First-principles data

Q: What does rev-vdW-DF2//r²SCAN+rVV10 give for MoCl5 adsorbed on Ru(0001), with a quarter layer of O in hcp hollows (2×2) (1.01 nm² cell) (remark: not checked against measurements)?
A: The E_ads of the molecule (negative = bound) is -3.58 eV.

Q: What does transition-state theory on HSE06-D3(BJ)//r²SCAN+rVV10 give for tricarbonyl(2,3-dimethylbutadiene)ruthenium adsorbed on β-Si3N4(0001) with 6.0 Cl and 6.0 NH per nm² (1.50 nm² cell) (remark: not checked against measurements)?
A: The log10 k_des (k_des in s⁻¹) for desorption of the intact molecule at 150 °C is 12.8.

Task: estimate the r²SCAN+rVV10 result for H2 adsorbed on a full inhibitor layer of butyl(dimethylamino)dimethylsilane (bound by SiMe2(nBu)(NMe2) + H* → SiC6H15* + C2H7N; 2.1 per nm²) on amorphous SiO2 with 4.1 OH per nm² (1.45 nm² cell) (remark: this method missed its lab check on layers' densities and losses; one patch of a glass that a learned potential made; the slab has a lower form).
Answer: E_ads of the molecule (negative = bound) -0.03 eV

Q: What does transition-state theory on ωB97M-V//r²SCAN+rVV10 give for the reaction Hf(NMe2)4 → HfC8H24N4(H)* (in which the surface's O-H bond parts, with what it took from the surface in brackets; Hf(NMe2)4 = tetrakis(dimethylamido)hafnium) at a full inhibitor layer of isopropanol (bound by iPrOH + OH* → C3H7O* + H2O; 5.0 per nm²), less one molecule per cell, on amorphous HfO2 with 6.7 OH per 100 Å² of surface (at a gas pressure of 10 Pa, in a 1.19 nm² simulation cell) (remark: not checked against measurements; one patch of a glass that a learned potential made; the product can fall back, so it assumes a further step that takes 1 s; with estimated vibrations)?
A: The log10 of the net rate per site in s⁻¹ at 150 °C, ignoring competing reactions is -23.7, the log10 of the net rate per site in s⁻¹ at 250 °C, ignoring competing reactions is -23.2 and the log10 of the net rate per site in s⁻¹ at 350 °C, ignoring competing reactions is -22.8.

Task: estimate the r²SCAN+rVV10 result for the reaction Co(CO)2* + H2 → CoH(CO)2* + H* (with that H on an atom that held the fragment) on amorphous Al2O3 with 7.2 OH per nm², carrying the product of O-H* + CoCp(CO)2 → O-Co(CO)2* + CpH (1.11 nm² cell) (remark: one patch of a glass that a learned potential made; the slab has a lower form).
Answer: d(H–O) of the new bond in the product 1.00 Å and d(Co–H) of the new bond in the product 1.54 Å

Task: estimate the transition-state theory on r²SCAN+rVV10 result for the reaction RuCpEt(CO)2 → Ru(C5H5)(CO)2* + Et* (RuCpEt(CO)2 = dicarbonyl(cyclopentadienyl)(ethyl)ruthenium) at a full inhibitor layer of acetylacetone (enol) (bound by Hacac → C5H7O2* + ½ H2; 3.4 per nm²), less one molecule per cell, on pristine TiN(100) (at a gas pressure of 10 Pa, in a 1.78 nm² simulation cell) (remark: not checked against measurements; its electronic state is in doubt; the product can fall back, so it assumes a further step that takes 1 s; with estimated vibrations).
Answer: log10 of the net rate per site in s⁻¹ at 150 °C, ignoring competing reactions -5.5, log10 of the net rate per site in s⁻¹ at 250 °C, ignoring competing reactions -4.7 and log10 of the net rate per site in s⁻¹ at 350 °C, ignoring competing reactions -5.9

Q: What does optB88-vdW//r²SCAN+rVV10 give for the reaction [C5H15N2Si]* + Hf(NMe2)4 → NMe2* + [C5H15N2Si]Hf(NMe2)3* (Hf(NMe2)4 = tetrakis(dimethylamido)hafnium) at a full inhibitor layer of tris(dimethylamino)(methyl)silane (bound by SiMe(NMe2)3 → SiC5H15N2* + C2H6N*; 1.3 per nm²) on clean (110) facet of W (slab cell with a surface area of 1.48 nm²) (remark: not checked against measurements; from a constrained structure, not a true saddle)?
A: The TS energy relative to separated reactants is 2.84 eV and the activation barrier from the adsorbed state is 3.92 eV.

Task: estimate the transition-state theory on rev-vdW-DF2//r²SCAN+rVV10 result for (cyclopentadienyl)trimethoxohafnium adsorbed on a full inhibitor layer of aniline (bound by aniline → C6H6N* + ½ H2; 5.4 per nm²) on bare Cu(111) (1.48 nm² cell, gas at 10 Pa) (remark: not checked against measurements; with estimated vibrations).
Answer: log10 θ_mol,eq (fractional, non-reactive) at 250 °C -10.9

Q: What does rev-vdW-DF2//r²SCAN+rVV10 give for the reaction Hf(NO3)4 → HfN4O12* (with its ring open) on bare cubic TaN(100), distorted (slab cell with a surface area of 1.54 nm²) (remark: not checked against measurements; a structure isn't fully relaxed; its electronic state is in doubt; the ideal slab's distortion is peculiar to this cell)?
A: The ΔE, separated reactants → adsorbed products, annealed surface is -8.48 eV.

Task: estimate the transition-state theory on r²SCAN+rVV10 result for the reaction Ru(tmm)(CO)3 → Ru(tmm)(CO)2* + CO* (Ru(tmm)(CO)3 = tricarbonyl(trimethylenemethane)ruthenium) at a full inhibitor layer of butanal (bound by butanal → C4H7O* + ½ H2; 6.1 per nm²) on bare Co(0001) (1.47 nm² cell, gas at 10 Pa) (remark: not checked against measurements; from a constrained structure, not a true saddle; the final products' energy is unknown; the inhibitors move aside, over an unknown barrier; with estimated vibrations).
Answer: log10 of the net rate per site in s⁻¹ at 150 °C, ignoring competing reactions -73.0, log10 of the net rate per site in s⁻¹ at 250 °C, ignoring competing reactions -59.3 and log10 of the net rate per site in s⁻¹ at 350 °C, ignoring competing reactions -49.9

Q: What does transition-state theory on HSE06-D3(BJ)//r²SCAN+rVV10 give for the reaction Mo(cht)(CO)3 → C10H7MoO3* + H* (by C-H scission, and then H2O leaves to the gas, taking the surface's OH with it; Mo(cht)(CO)3 = tricarbonyl(cycloheptatriene)molybdenum) on wurtzite CoO(0001) with 5.7 bridging OH per nm² (a model of cobalt's native oxide) (1.40 nm² cell, gas at 10 Pa) (remark: not checked against measurements)?
A: The activation energy from the local Arrhenius slope for gaseous product desorption at 250 °C is 0.81 eV and the log10 of the desorption rate constant of the gaseous product in s⁻¹ at 250 °C is 8.5.

Q: What does transition-state theory on HSE06-D3(BJ)//r²SCAN+rVV10 give for MoCl5 adsorbed on a full inhibitor layer of pyridine (bound by pyridine → C5H4N* + H*; 2.0 per nm²), less one molecule per cell, on model native oxide of Mo: a-MoO3, 4.1 OH nm⁻² (slab cell with a surface area of 1.46 nm²) (remark: not checked against measurements; its electronic state is in doubt; one patch of a glass that a learned potential made; with estimated vibrations)?
A: The activation energy for molecular desorption from the Arrhenius equation at 400 °C is 1.78 eV, the log10 k_des (k_des in s⁻¹) for desorption of the intact molecule at 250 °C is 0.7, the log10 k_des (k_des in s⁻¹) for desorption of the intact molecule at 400 °C is 4.6 and the log10 k_des (k_des in s⁻¹) for desorption of the intact molecule at 550 °C is 7.0.

Q: What does r²SCAN+rVV10 give for the reaction [C4H9S]* + AlCl3 → Cl* + [C4H9S]AlCl2* at a full inhibitor layer of butanethiol (bound by BuSH → C4H9S* + ½ H2; 5.9 per nm²), less one molecule per cell, on clean (110) facet of Mo (slab cell with a surface area of 1.54 nm²)?
A: The transition-state Al–S distance (reacting atoms) is 3.46 Å, the transition-state Al–Cl distance (reacting atoms) is 2.30 Å, the transition-state Cl–Mo distance (reacting atoms) is 2.99 Å and the transition-state S–Mo distance (reacting atoms) is 2.47 Å.